Calculated properties

Within DFT (r2SCAN), Lu6Y4Te15 (space group C2/m) (temperature: 300, carriers: electrons, doping: 19) is found to have an n-type power factor anisotropy at 300 K (AMSET, best-axis peak over worst-axis value at the same doping) of 25.3, a maximum n-type thermoelectric figure of merit at 300 K for an assumed κL of 0.39, an electron deformation potential of 2.6 eV and an electronic contribution to the dielectric constant as entered in AMSET of 8.4.
2H-CuAlO2 (temperature: 300, carriers: electrons, doping: 19) was studied in DFT (r2SCAN), where its n-type power factor anisotropy at 300 K (AMSET, best-axis peak over worst-axis value at the same doping) equals 2.9, its maximum n-type thermoelectric figure of merit at 300 K for an assumed κL equals 0.15, its electron deformation potential equals 7.0 eV, its electronic contribution to the dielectric constant as entered in AMSET equals 5.3, its static dielectric constant used in AMSET equals 9.0 and its effective polar optical phonon energy ħω_po equals 81 meV.
Ba2TaAs3 (space group Pnma) (temperature: 300, carriers: electrons, doping: 19) was studied in DFT (r2SCAN), where its n-type power factor anisotropy at 300 K (AMSET, best-axis peak over worst-axis value at the same doping) equals 31.1, its maximum n-type thermoelectric figure of merit at 300 K for an assumed κL equals 0.44, its electron deformation potential equals 3.1 eV and its electronic contribution to the dielectric constant as entered in AMSET equals 9.4.